First-principles data

PET-MAD-S 1.6 (machine-learned potential) gives WMoAl₁₀ [No. 149] a G_VRH of 88.27 GPa, a VRH Young's modulus of 215.1 GPa, a c11 of 235.2 GPa, a c12 of 79.59 GPa, a c13 of 61.79 GPa and a c33 of 270.8 GPa.
MACE-MPA-0 (machine-learned potential) predicts that BNbS₄ [No. 141] has a G_VRH of 34.64 GPa, a VRH Young's modulus of 92.83 GPa, a c11 of 133.9 GPa, a c12 of 48.01 GPa, a c13 of 73.70 GPa and a c33 of 276.1 GPa.
PBE+D3(BJ) predicts that Bi₄Se₅S [No. 6] has a G_VRH of 23.44 GPa, a VRH Young's modulus of 58.22 GPa and a mixing enthalpy with respect to R3̄m Bi₂Se₃ and R3̄m Bi₂S₃ of 5.605 meV/atom.
r2SCAN predicts that zinc-blende SiGe [F-43m] has a G_VRH of 63.86 GPa, a VRH Young's modulus of 153.0 GPa, a c11 of 148.8 GPa, a c12 of 52.04 GPa, a c44 of 76.88 GPa and a Poisson's ratio (Voigt–Reuss–Hill average) of 0.198.
PET-OMAD-S (machine-learned potential) gives SnGeSeTe [No. 160] a G_VRH of 23.82 GPa, a VRH Young's modulus of 59.47 GPa, a c11 of 78.57 GPa, a c12 of 22.04 GPa, a c13 of 26.55 GPa and a c33 of 51.95 GPa.
PET-OMAD-S (machine-learned potential) predicts that Bi2Sb2SeTe5 [Cm] has a G_VRH of 16.24 GPa and a VRH Young's modulus of 41.78 GPa.
SevenNet-0 (machine-learned potential) gives GeZrO4 [P4/nbm] a G_VRH of 70.28 GPa, a VRH Young's modulus of 190.8 GPa, a highest zone-center phonon frequency of the computed cell of 758.6 1/cm, a Poisson's ratio (Voigt–Reuss–Hill average) of 0.358, a longitudinal sound velocity v_l (polycrystalline) of 7.347 km/s and an aggregate shear-wave velocity V_S of 3.459 km/s.
LDA gives InGa3Sb4 [P-43m] (remark: doubtful) a G_VRH of 17.38 GPa, a VRH Young's modulus of 46.98 GPa, a highest zone-center phonon frequency of the computed cell of 204.8 1/cm, a Poisson's ratio (Voigt–Reuss–Hill average) of 0.352, a hardness (Vickers, empirical estimate) of 2.624 GPa and a longitudinal sound velocity v_l (polycrystalline) of 3.632 km/s.
MACE-MPA-0 (machine-learned potential) gives Nb5SbO6 [I4/mmm] a G_VRH of 57.34 GPa, a VRH Young's modulus of 155.1 GPa and a highest zone-center phonon frequency of the computed cell of 473.7 1/cm.
SevenNet-l3i5 (machine-learned potential) gives SrCaW₂O₈ [No. 82] a G_VRH of 26.06 GPa, a VRH Young's modulus of 68.98 GPa, a c11 of 112.7 GPa, a c12 of 54.27 GPa, a c13 of 40.47 GPa and a c33 of 95.24 GPa.
PET-OMat-S (machine-learned potential) predicts that Ga₂Al₄AsP₂Sb₃ [No. 6] has a G_VRH of 33.21 GPa, a VRH Young's modulus of 83.44 GPa, a highest zone-center phonon frequency of the computed cell of 393.1 1/cm, a mixing enthalpy with respect to Pm Ga₂Al₄As₃Sb₃ and Pm Ga₂Al₄P₃Sb₃ of 2.266 meV/atom, a Poisson's ratio (Voigt–Reuss–Hill average) of 0.256 and a hardness (Vickers, empirical estimate) of 5.014 GPa.
PET-OMat-S (machine-learned potential) gives Na₂LiAgCl₄ [No. 166] a G_VRH of 9.92 GPa, a VRH Young's modulus of 26.62 GPa, a c11 of 41.03 GPa, a c12 of 21.70 GPa, a c13 of 20.50 GPa and a c33 of 46.30 GPa.
PBEsol gives In5As4Sb [I-4m2] a G_VRH of 24.47 GPa, a VRH Young's modulus of 63.54 GPa, a c11 of 90.64 GPa, a c12 of 25.71 GPa, a c13 of 41.65 GPa and a c33 of 73.14 GPa.
MACE-MPA-0 (machine-learned potential) gives HfTa₂NbC₄ [No. 65] a G_VRH of 215.1 GPa, a VRH Young's modulus of 533.7 GPa and a Poisson's ratio (Voigt–Reuss–Hill average) of 0.241.
SevenNet-0 (machine-learned potential) gives MoW₂Re [No. 40] a G_VRH of 82.31 GPa, a VRH Young's modulus of 228.8 GPa, a highest zone-center phonon frequency of the computed cell of 255.6 1/cm, a mixing enthalpy with respect to Pm3̄n W₃Re and Pm3̄n Mo₃Re of -20.48 meV/atom, a Poisson's ratio (Voigt–Reuss–Hill average) of 0.390 and a longitudinal sound velocity v_l (polycrystalline) of 5.207 km/s.
MACE-MPA-0+D3(BJ) (machine-learned potential) predicts that AlInBPAs₂ [No. 20] has a G_VRH of 30.48 GPa, a VRH Young's modulus of 80.81 GPa, a highest zone-center phonon frequency of the computed cell of 403.0 1/cm and a mixing enthalpy with respect to I4̄m2 In₂BPAs₂ and I4̄m2 Al₂BPAs₂ of 9.872 meV/atom.
PET-OMat-S (machine-learned potential) predicts that Ca₃SiGe₅ [No. 146] has a G_VRH of 33.84 GPa, a VRH Young's modulus of 83.31 GPa, a highest zone-center phonon frequency of the computed cell of 324.6 1/cm, a mixing enthalpy with respect to P3̄m1 CaGe₂ and P3̄m1 CaSi₂ of 6.018 meV/atom, a Poisson's ratio (Voigt–Reuss–Hill average) of 0.231 and a longitudinal sound velocity v_l (polycrystalline) of 4.883 km/s.
MACE-MPA-0 (machine-learned potential) gives NiCu₄ [No. 166] a G_VRH of 55.01 GPa, a VRH Young's modulus of 146.2 GPa, a c11 of 243.6 GPa, a c12 of 105.0 GPa, a c13 of 81.39 GPa and a c33 of 259.7 GPa.
SevenNet-0 (machine-learned potential) predicts that In₂GaAl₂P₅ [No. 160] has a G_VRH of 29.47 GPa, a VRH Young's modulus of 77.60 GPa, a c11 of 113.1 GPa, a c12 of 50.52 GPa, a c13 of 47.04 GPa and a c33 of 119.7 GPa.
PET-OMat-S (machine-learned potential) predicts that Al₄AsP₃ [No. 186] has a G_VRH of 44.73 GPa, a VRH Young's modulus of 112.8 GPa, a c11 of 143.1 GPa, a c12 of 54.84 GPa, a c13 of 36.68 GPa and a c33 of 163.7 GPa.
MACE-MPA-0 (machine-learned potential) predicts that Hf₂MoWO₁₀ [No. 6] has a G_VRH of 12.61 GPa, a VRH Young's modulus of 32.66 GPa, a highest zone-center phonon frequency of the computed cell of 952.9 1/cm, a Poisson's ratio (Voigt–Reuss–Hill average) of 0.295, a longitudinal sound velocity v_l (polycrystalline) of 2.879 km/s and an aggregate shear-wave velocity V_S of 1.554 km/s.
SevenNet-l3i5 (machine-learned potential) gives Sc3InSi4O14 [C2] a G_VRH of 67.06 GPa, a VRH Young's modulus of 176.0 GPa, a highest zone-center phonon frequency of the computed cell of 1107 1/cm and a mixing enthalpy with respect to C2/m In₂Si₂O₇ and C2/m Sc₂Si₂O₇ of 3.552 meV/atom.
PBEsol gives NaKCl₂ [No. 123] a G_VRH of 11.87 GPa, a VRH Young's modulus of 30.17 GPa, a c11 of 36.79 GPa, a c12 of 21.15 GPa, a c13 of 7.77 GPa and a c33 of 50.46 GPa.
PBEsol gives Ga₂In₂AsSb₃ [No. 8] (remark: doubtful) a G_VRH of 25.89 GPa, a VRH Young's modulus of 66.19 GPa, a Poisson's ratio (Voigt–Reuss–Hill average) of 0.278, a hardness (Vickers, empirical estimate) of 3.910 GPa, a longitudinal sound velocity v_l (polycrystalline) of 3.872 km/s and an aggregate shear-wave velocity V_S of 2.147 km/s.